Calculated properties

[DFT-r2SCAN] monoclinic Ba2V3O9 (P21, monoclinic), +2.25% strain applied along the [001] axis (remark: without LO-TO splitting): ω_max(Γ) = 942 cm^-1
[MACE-MPA-0+D3(BJ) (machine-learned potential)] monoclinic In2TeS4 (C2/m, monoclinic), -2.25% equibiaxial strain in (001) (remark: without LO-TO splitting): ω_max(Γ) = 343 cm^-1
[BEEF-vdW] cubic AcSCl (F-43m, cubic), -0.5% equibiaxial strain in (111) (remark: without LO-TO splitting): ω_max(Γ) = 216 cm^-1
[DFT-r2SCAN] L12 Fe3Pt (Pm-3m), -2.4% biaxial strain in the (110) plane (remark: without LO-TO splitting): ω_max(Γ) = 292 cm^-1